Calculated properties

1. Na5H4F (R-3m), ε_biax = +1% in the (0001) plane, all other strains zero: DFT-PBEsol conduction-band effective mass 0.50 m_e
2. K3SiCl7 (P4/mbm): DFT (r2SCAN) conduction-band effective mass 1.04 m_e
3. CBrAs (R3m): DFT (LDA) conduction-band effective mass 0.77 m_e
4. C4Cl4S3 (P-1), under 3 GPa: EV93 conduction-band effective mass 1.44 m_e
5. C4H5N3O2 (P1): rVV10 conduction-band effective mass 2.45 m_e
6. SrSiNbVO8 (P3): DFT-PBEsol (remark: doubtful) conduction-band effective mass 4.05 m_e
7. CaAl2S4 (calcium thioaluminate) (I422), ε_[100] = +1.6%, uniaxial: hybrid DFT (HSE06) conduction-band effective mass 0.46 m_e
8. ZnGaAlSe3Te (P1): N12 conduction-band effective mass 0.17 m_e
9. C4H3BrN2 (P21/c), under 1 GPa: DFT (LDA) conduction-band effective mass 5.29 m_e
10. Sr4ZnCdSi4O2S12 (P-4), ε_[100] = +3%, uniaxial: DFT (r2SCAN) conduction-band effective mass 0.39 m_e
11. alpha′-gallium(III) sulfide (Cc), [001]–[010] shear strain: +1.12%: DFT (LDA) conduction-band effective mass 0.25 m_e
12. Sr3NiN2O (P4/mmm): DFT (r2SCAN) (remark: doubtful) conduction-band effective mass 2.95 m_e
13. Ag2MgSiO4 (I-4), at 4 GPa: DFT (r2SCAN) conduction-band effective mass 0.39 m_e
14. Sn3As4 (P-43m): WC conduction-band effective mass 0.09 m_e
15. Na2Nb2Se3Te (P3m1): DFT (r2SCAN) conduction-band effective mass 0.58 m_e
16. CsKH2Cl4 (I422), on the lattice of CsKH2Br4: DFT-PBEsol conduction-band effective mass 0.46 m_e
17. C4H12F4O2Se2Sn2 (P-1), under 0.5 GPa: HSE06+D3(BJ) (remark: doubtful) conduction-band effective mass 1.54 m_e
18. CsTlMg2Sb2 (P-3m1): TASK conduction-band effective mass 0.19 m_e
19. AsH4Br (P4/nmm), in the unit cell of PH4Br: DFT (LDA) conduction-band effective mass 0.65 m_e
20. alpha-WSnO4, [001]–[100] shear strain: +4.5%: DFT (r2SCAN) conduction-band effective mass 1.03 m_e
21. ScInSe2 (R-3m): hybrid DFT (HSE06) conduction-band effective mass 0.80 m_e
22. SrPbBi4O8 (Cm), on the lattice of BaSrBi4O8: TASK conduction-band effective mass 0.51 m_e
23. monoclinic magnesium tungstate, ε_biax = +1% in the (001) plane, all other strains zero: r²SCAN+rVV10 conduction-band effective mass 2.21 m_e
24. CO2 (carbon dioxide) (P42/mnm): HSE06+D3 conduction-band effective mass 0.71 m_e